First-principles data

When the (010) face of orthorhombic Rb<sub>2</sub>NiTe<sub>2</sub> (Immm) (12.3 Å thick film) is calculated with rev-vdW-DF2 (remark: doubtful: it includes the strain energy of another functional's geometry), the γ<sub>surf</sub> is 0.46 J m⁻².
We ran DFT (r2SCAN) on the (100) face of orthorhombic CsAlBr<sub>4</sub> (Pnma) (12.6 Å thick film) (remark: doubtful: it includes the strain energy of another functional's geometry) and found that its γ<sub>surf</sub> is 0.08 J m⁻².
We ran DFT (PBE) on the (110) face of zincblende ZnS (F-43m) (3.9 Å thick film) and found that its γ<sub>surf</sub> is 0.32 J m⁻².
We ran AM05 on the (110) surface of AgInTe2 (I-42d) (9.0 Å film) (remark: doubtful: it includes the strain energy of another functional's geometry) and found that its γ<sub>surf</sub> is 0.22 J m⁻².
We ran PW91 on the (110) face of β-NiAl (6.1 Å thick film) (remark: doubtful: it includes the strain energy of another functional's geometry) and found that its γ<sub>surf</sub> is 1.49 J m⁻².
We ran DFT (LDA) on the (110) face of cubic InN (F-43m) (5.3 Å thick film) and found that its γ<sub>surf</sub> is 1.69 J m⁻².
When the (001) face of K2NiF4-type Ba<sub>2</sub>ZrO<sub>4</sub> (6.7 Å thick film) is calculated with rigid-ion Morse (force field), the γ<sub>surf</sub> is 0.62 J m⁻².
We ran SevenNet-0 (machine-learned potential) on the (100) face of orthorhombic WMo (Cmmm) (9.5 Å thick film) and found that its γ<sub>surf</sub> is 4.26 J m⁻².